r²SCAN+U run on NiTi₁₁O₂₄ (space group C2/m) finished: cell volume per atom = 10.3 Å³ per atom
DFT-r2SCAN run on Rb₂Ba₃Cr₃Re₂O₂₀ (space group I4̄) finished: cell volume per atom = 17.1 Å³ per atom
r²SCAN+rVV10 run on MgZn₂Cl₆ (space group Pmmn) finished: shear modulus μ = 9 GPa, E = 24 GPa
r²SCANh run on Ag15Al16SbTe8S24 (space group P1), no spin finished: E_form = -0.78 eV/atom
learned potential, on a structure that it relaxed and DFT didn't run on Ti₃Ga₂N₂(0001) surface (space group P3̄m1) finished: MLIP adsorption energy of CO at the MLIP-relaxed geometry, without DFT relaxation = -0.10 eV
r²SCAN+rVV10 run on BAs (boron arsenide) (space group R3̄m) finished: E_form = -0.06 eV/atom
r²SCAN+rVV10 run on Ti₅Ru₁₀Sn₂Si₃(2 0 1̄) surface (space group C2/m) finished: surface energy per unit area = 2.84 J/m²
DFT-r2SCAN run on NiZn₂ (space group Pnma) finished: cell volume per atom = 12.3 Å³ per atom
r²SCAN+rVV10 run on Ti₂PTe₂ (space group P6₃/mmc) finished: sliding barrier ΔE_slide = 2.94 meV Å⁻², interlayer sliding barrier (at the harder gap if there are two) = 2.94 meV Å⁻²
r²SCAN+rVV10 run on Rh₃SbTe₂(0 1 0) surface (space group Cmcm) finished: surface energy per unit area = 0.78 J/m²
RPA, on RPBE's structures run on Ti₂GeSi₃(0 0 1) surface (space group Pmmn) finished: CO adsorption energy E_ads calculated within the random-phase approximation (RPA) = -0.63 eV
DFT-r2SCAN run on V₆O₁₃ (hexavanadium tridecaoxide) (space group C2/m) finished: elongation ratio of the Wulff shape = 1.19, ECS flatness = 1.65, proportion of the equilibrium particle surface occupied by the dominant facet type = 49 %, average surface energy of the equilibrium crystal shape = 0.60 J/m², E_form (5 nm NP) = -2.528 eV/atom, sphericity Ψ of the equilibrium particle shape = 0.82
DFT-r2SCAN run on Ca₁₆Si₃BiSbTe₇ (space group P1) finished: net spin moment = 0.00 μB per atom
DFT-r2SCAN run on Fe₂Co₃Ga (space group P3̄m1) finished: density = 8.68 g/cc, energy relative to the most stable decomposition products = -5 meV per atom, cohesive energy per atom = 4.64 eV/atom, DOS at the Fermi level = 0.19 per eV per atom
DFT-HSE06 run on Li₇CuAl₈O₁₆ (space group R3̄m) finished: density = 3.76 g/cc, energy relative to the most stable decomposition products = 62 meV per atom
DFT-r2SCAN run on MnNi₁₂Si₁₂ (space group Pmmm) finished: bulk modulus K = 185 GPa